* NbN (P-6m2), O migration by the interstitial mechanism, in the slowest direction, within the (001) plane: r2SCAN + harmonic transition-state theory (remark: not checked against measurements; a lower path may have been missed; most of the impurity would be trapped at vacancies, so a measured diffusivity would be lower) log₁₀[D(100 °C)/(m² s⁻¹)] -61.4, log₁₀[D(400 °C)/(m² s⁻¹)] -36.6, log₁₀[D(800 °C)/(m² s⁻¹)] -25.0, Arrhenius activation energy Ea of diffusion at 400 °C 4.14 eV, log₁₀ of the diffusivity prefactor in m²/s at 400 °C -5.6
* TiSi2 (Cmcm), Ar migration by the interstitial mechanism, on the way Ar takes a site of Si and pushes that atom out, in the fastest direction, along [001]: r2SCAN+rVV10 + harmonic transition-state theory on rescaled r2SCAN geometries and vibrations (remark: not checked against measurements; the lowest interstitial has a host atom off its site, which may take a high barrier to reach; the small cell strains the interstitial, raising its energy; the small cell strains the saddle, raising its energy; the barrier within one plane is at rougher settings; one saddle of the network is mostly a move of host atoms, with an assumed prefactor; one hop wasn't confirmed by a DFT saddle, so a barrier may be higher; a lower path may have been missed; most of the impurity would be trapped at vacancies, so a measured diffusivity would be lower; reaching this path from the most stable site may cost more) log₁₀[D(100 °C)/(m² s⁻¹)] -19.5, log₁₀[D(400 °C)/(m² s⁻¹)] -13.9, log₁₀[D(800 °C)/(m² s⁻¹)] -11.4, Arrhenius activation energy Ea of diffusion at 400 °C 0.92 eV, log₁₀ of the diffusivity prefactor in m²/s at 400 °C -7.1
* HfB₂ (P6/mmm), interstitial H diffusion, no tunneling, in the fastest direction, within the (001) plane: PBEsol + harmonic transition-state theory on rescaled r2SCAN geometries and vibrations (remark: not checked against measurements) log₁₀[D(100 °C)/(m² s⁻¹)] -14.3, log₁₀[D(400 °C)/(m² s⁻¹)] -11.0, log₁₀[D(800 °C)/(m² s⁻¹)] -9.4, Arrhenius activation energy Ea of diffusion at 400 °C 0.55 eV, log₁₀ of the diffusivity prefactor in m²/s at 400 °C -6.8
* VSi2 (P6222), N migration by the interstitial mechanism, in the fastest direction, within the (001) plane: RPBE + harmonic transition-state theory on rescaled r2SCAN geometries and vibrations (remark: not checked against measurements) log₁₀[D(100 °C)/(m² s⁻¹)] -14.6, log₁₀[D(400 °C)/(m² s⁻¹)] -11.1, log₁₀[D(800 °C)/(m² s⁻¹)] -9.4, Arrhenius activation energy Ea of diffusion at 400 °C 0.59 eV, log₁₀ of the diffusivity prefactor in m²/s at 400 °C -6.7
* ZrSi₂ (Cmcm), interstitial O diffusion, in the fastest direction, along [100]: r2SCAN + harmonic transition-state theory (remark: not checked against measurements; an unconverged hop may be higher; most of the impurity would be trapped at vacancies, so a measured diffusivity would be lower) log₁₀[D(100 °C)/(m² s⁻¹)] -16.7, log₁₀[D(400 °C)/(m² s⁻¹)] -12.1, log₁₀[D(800 °C)/(m² s⁻¹)] -9.9, Arrhenius activation energy Ea of diffusion at 400 °C 0.78 eV, log₁₀ of the diffusivity prefactor in m²/s at 400 °C -6.3
* Nb₄N₃ (I4/mmm), interstitial F diffusion, at rest F takes a site of N and pushes that atom out, in the fastest direction, nearly isotropic: r2SCAN+rVV10 + harmonic transition-state theory on rescaled r2SCAN geometries and vibrations (remark: not checked against measurements; the lowest interstitial has a host atom off its site, which may take a high barrier to reach; most of the impurity would be trapped at vacancies, so a measured diffusivity would be lower) log₁₀[D(100 °C)/(m² s⁻¹)] -49.9, log₁₀[D(400 °C)/(m² s⁻¹)] -30.4, log₁₀[D(800 °C)/(m² s⁻¹)] -21.4, Arrhenius activation energy Ea of diffusion at 400 °C 3.23 eV, log₁₀ of the diffusivity prefactor in m²/s at 400 °C -6.2
* Ti5Si3 (P63/mcm), He migration by the interstitial mechanism, in the slowest direction, within the (001) plane: RPBE + harmonic transition-state theory on rescaled r2SCAN geometries and vibrations (remark: not checked against measurements) log₁₀[D(100 °C)/(m² s⁻¹)] -36.2, log₁₀[D(400 °C)/(m² s⁻¹)] -22.4, log₁₀[D(800 °C)/(m² s⁻¹)] -16.0, Arrhenius activation energy Ea of diffusion at 400 °C 2.30 eV, log₁₀ of the diffusivity prefactor in m²/s at 400 °C -5.2
* Mo₂C (Pbcn), interstitial O diffusion, in the slowest direction, along [100]: RPBE + harmonic transition-state theory on rescaled r2SCAN geometries and vibrations (remark: not checked against measurements; the lowest interstitial has a host atom off its site, which may take a high barrier to reach; in the undisturbed crystal it would dissolve less, bind to vacancies more strongly and perhaps move faster; most of the impurity would be trapped at vacancies, so a measured diffusivity would be lower; reaching this path from the most stable site may cost more) log₁₀[D(100 °C)/(m² s⁻¹)] -32.3, log₁₀[D(400 °C)/(m² s⁻¹)] -20.7, log₁₀[D(800 °C)/(m² s⁻¹)] -15.3, Arrhenius activation energy Ea of diffusion at 400 °C 1.93 eV, log₁₀ of the diffusivity prefactor in m²/s at 400 °C -6.2
* IrSi (Pnma), I migration by the interstitial mechanism, at rest I takes a site of Si and pushes that atom out, in the fastest direction, along [001]: r2SCAN+rVV10 + harmonic transition-state theory on rescaled r2SCAN geometries and vibrations (remark: not checked against measurements; the lowest interstitial has a host atom off its site, which may take a high barrier to reach; the small cell strains the interstitial, raising its energy; the small cell strains the saddle, raising its energy; one saddle of the network is mostly a move of host atoms, with an assumed prefactor; a lower path may have been missed; most of the impurity would be trapped at vacancies, so a measured diffusivity would be lower; reaching this path from the most stable site may cost more) log₁₀[D(100 °C)/(m² s⁻¹)] -48.2, log₁₀[D(400 °C)/(m² s⁻¹)] -29.7, log₁₀[D(800 °C)/(m² s⁻¹)] -21.3, Arrhenius activation energy Ea of diffusion at 400 °C 3.04 eV, log₁₀ of the diffusivity prefactor in m²/s at 400 °C -7.0
* Al₃Ni₂ (P-3m1), interstitial He diffusion, in the slowest direction, along [001]: PBEsol + harmonic transition-state theory on rescaled r2SCAN geometries and vibrations (remark: not checked against measurements) log₁₀[D(100 °C)/(m² s⁻¹)] -56.3, log₁₀[D(400 °C)/(m² s⁻¹)] -33.3, log₁₀[D(800 °C)/(m² s⁻¹)] -22.7, Arrhenius activation energy Ea of diffusion at 400 °C 3.82 eV, log₁₀ of the diffusivity prefactor in m²/s at 400 °C -4.7
* WC (P-6m2), interstitial B diffusion, on the way B takes a site of C and pushes that atom out, in the fastest direction, within the (001) plane: r2SCAN + harmonic transition-state theory (remark: not checked against measurements; a lower path may have been missed) log₁₀[D(100 °C)/(m² s⁻¹)] -67.1, log₁₀[D(400 °C)/(m² s⁻¹)] -39.9, log₁₀[D(800 °C)/(m² s⁻¹)] -27.2, Arrhenius activation energy Ea of diffusion at 400 °C 4.53 eV, log₁₀ of the diffusivity prefactor in m²/s at 400 °C -6.0
* Al (Fm-3m), interstitial S diffusion: r2SCAN+rVV10 + harmonic transition-state theory on rescaled r2SCAN geometries and vibrations (remark: not checked against measurements; the barrier differs much at the rougher settings that chose the path; most of the impurity would be trapped at vacancies, so a measured diffusivity would be lower) log₁₀[D(100 °C)/(m² s⁻¹)] -12.1, log₁₀[D(400 °C)/(m² s⁻¹)] -9.6, log₁₀[D(800 °C)/(m² s⁻¹)] -8.4, Arrhenius activation energy Ea of diffusion at 400 °C 0.43 eV, log₁₀ of the diffusivity prefactor in m²/s at 400 °C -6.3
* ZrC (Fm-3m), O migration by the interstitial mechanism, at rest O takes a site of C and pushes that atom out: RPBE + harmonic transition-state theory on rescaled r2SCAN geometries and vibrations (remark: not checked against measurements; most of the impurity would be trapped at vacancies, so a measured diffusivity would be lower; reaching this path from the most stable site may cost more) log₁₀[D(100 °C)/(m² s⁻¹)] -37.5, log₁₀[D(400 °C)/(m² s⁻¹)] -24.2, log₁₀[D(800 °C)/(m² s⁻¹)] -18.0, Arrhenius activation energy Ea of diffusion at 400 °C 2.21 eV, log₁₀ of the diffusivity prefactor in m²/s at 400 °C -7.7
* WN (Pm-3m), interstitial Br diffusion, at rest Br takes a site of N and pushes that atom out: PBEsol + harmonic transition-state theory on rescaled r2SCAN geometries and vibrations (remark: not checked against measurements; the lowest interstitial has a host atom off its site, which may take a high barrier to reach; in the undisturbed crystal it would dissolve less, bind to vacancies much more strongly and perhaps move faster; the small cell strains the interstitial, raising its energy; one saddle of the network is mostly a move of host atoms, with an assumed prefactor; a lower path may have been missed; most of the impurity would be trapped at vacancies, so a measured diffusivity would be lower) log₁₀[D(100 °C)/(m² s⁻¹)] -67.7, log₁₀[D(400 °C)/(m² s⁻¹)] -41.2, log₁₀[D(800 °C)/(m² s⁻¹)] -28.9, Arrhenius activation energy Ea of diffusion at 400 °C 4.40 eV, log₁₀ of the diffusivity prefactor in m²/s at 400 °C -8.2
* ZrB₂ (P6/mmm), interstitial O diffusion, in the slowest direction, along [001]: RPBE + harmonic transition-state theory on rescaled r2SCAN geometries and vibrations (remark: not checked against measurements) log₁₀[D(100 °C)/(m² s⁻¹)] -21.2, log₁₀[D(400 °C)/(m² s⁻¹)] -14.6, log₁₀[D(800 °C)/(m² s⁻¹)] -11.7, Arrhenius activation energy Ea of diffusion at 400 °C 1.09 eV, log₁₀ of the diffusivity prefactor in m²/s at 400 °C -6.4
* V2N (P-31m), C migration by the interstitial mechanism, on the way C takes a site of N and pushes that atom out, in the slowest direction, within the (001) plane: RPBE + harmonic transition-state theory on rescaled r2SCAN geometries and vibrations (remark: not checked against measurements; the lowest interstitial has a host atom off its site, which may take a high barrier to reach; in the undisturbed crystal it would dissolve less, bind to vacancies more strongly and perhaps move faster; one saddle of the network is mostly a move of host atoms, with an assumed prefactor) log₁₀[D(100 °C)/(m² s⁻¹)] -42.1, log₁₀[D(400 °C)/(m² s⁻¹)] -26.3, log₁₀[D(800 °C)/(m² s⁻¹)] -19.0, Arrhenius activation energy Ea of diffusion at 400 °C 2.61 eV, log₁₀ of the diffusivity prefactor in m²/s at 400 °C -6.7
* CoSi (P2₁3), interstitial Cl diffusion: PBEsol + harmonic transition-state theory on rescaled r2SCAN geometries and vibrations (remark: not checked against measurements; the small cell strains the interstitial, raising its energy; the small cell strains the saddle, raising its energy; one saddle of the network is mostly a move of host atoms, with an assumed prefactor; an unconverged hop may be higher; a lower path may have been missed; most of the impurity would be trapped at vacancies, so a measured diffusivity would be lower) log₁₀[D(100 °C)/(m² s⁻¹)] -16.3, log₁₀[D(400 °C)/(m² s⁻¹)] -12.3, log₁₀[D(800 °C)/(m² s⁻¹)] -10.5, Arrhenius activation energy Ea of diffusion at 400 °C 0.66 eV, log₁₀ of the diffusivity prefactor in m²/s at 400 °C -7.4
* an extra O atom in amorphous Ta50N32O18, mean over cells, no tunneling: r2SCAN + harmonic transition-state theory (remark: not checked against measurements; the glass itself settled at a site, which makes this unsure; a most stable site has a host atom moved to another place, and a lower one may have been missed; the chain of hops may not join up in DFT; exchange with the host's own atoms wasn't searched, and may be easier; for H in metallic glasses such barriers are mostly above the measured ones; a learned potential made the glass; may be off by several orders of magnitude) common logarithm of the diffusion coefficient D (m² s⁻¹) at 25 °C -48.2, common logarithm of the diffusion coefficient D (m² s⁻¹) at 100 °C -39.8
* one additional N atom incorporated in an amorphous Ti₃₅Si₂₂N₄₃ matrix, mean over cells, no tunneling: PBEsol + harmonic transition-state theory on rescaled r2SCAN geometries and vibrations (remark: not checked against measurements; a most stable site has a host atom moved to another place, and a lower one may have been missed; exchange with the host's own atoms wasn't searched, and may be easier; for H in metallic glasses such barriers are mostly above the measured ones; a learned potential made the glass; may be off by several orders of magnitude) common logarithm of the diffusion coefficient D (m² s⁻¹) at 25 °C -44.4, common logarithm of the diffusion coefficient D (m² s⁻¹) at 100 °C -36.8, common logarithm of the diffusion coefficient D (m² s⁻¹) at 400 °C -23.3
* MoSi₂ (I4/mmm), interstitial H diffusion, no tunneling, in the slowest direction, along [001]: PBEsol + harmonic transition-state theory on rescaled r2SCAN geometries and vibrations (remark: not checked against measurements) log₁₀[D(100 °C)/(m² s⁻¹)] -16.6, log₁₀[D(400 °C)/(m² s⁻¹)] -11.6, log₁₀[D(800 °C)/(m² s⁻¹)] -9.2, Arrhenius activation energy Ea of diffusion at 400 °C 0.84 eV, log₁₀ of the diffusivity prefactor in m²/s at 400 °C -5.3
* an extra O atom in amorphous Ru80P20, mean over cells, no tunneling: PBEsol + harmonic transition-state theory on rescaled r2SCAN geometries and vibrations (remark: not checked against measurements; a most stable site has a host atom moved to another place, and a lower one may have been missed; for H in metallic glasses such barriers are mostly above the measured ones; a learned potential made the glass; may be off by several orders of magnitude) common logarithm of the diffusion coefficient D (m² s⁻¹) at 25 °C -31.0, common logarithm of the diffusion coefficient D (m² s⁻¹) at 100 °C -26.1, common logarithm of the diffusion coefficient D (m² s⁻¹) at 400 °C -17.5